r2SCAN meta-GGA run on Ba2H4P2O6(HPO3) in P1 finished: crystal density = 3.20 g/cm3, cohesive energy per atom = 4.77 eV atom⁻¹
r2SCAN meta-GGA run on Gd2OsO7 in Pmma finished: formation energy = -2.36 eV atom⁻¹
DFT (PBE) run on SrP2N4 in P6_322 finished: crystal density = 3.84 g/cm3, cohesive energy per atom = 5.02 eV atom⁻¹
r2SCAN meta-GGA run on BaCrAlP2 in P42/mmc finished: volume = 21.1 Å3/atom
r2SCAN meta-GGA run on Ta2NiSi2 in P4/mbm finished: formation energy = -0.46 eV atom⁻¹
r2SCAN meta-GGA run on YSc2TiN4 in I4/mmm finished: modulus of rigidity (G) = 162 GPa, Young's modulus E = 388 GPa
r2SCAN meta-GGA run on Mn4WN5 in P6_3/mmc finished: formation energy = -0.59 eV atom⁻¹
r2SCAN meta-GGA run on NiRhO3 in R3c finished: volume = 9.8 Å3/atom